r²SCAN predicts that Nb14CoB30 [P6/mmm] has a maximum local magnetic moment of 1.76 μB, a magnetization of 0.00 T, a magnitude of the spin polarization at the Fermi level of 0.00 % and an energetic preference for ferromagnetism over the lowest-lying alternative ordering of -34 meV per magnetic atom.

HSE predicts that BaAu2Te2 [Fmmm] has a calculated E_gap of 1.20 eV.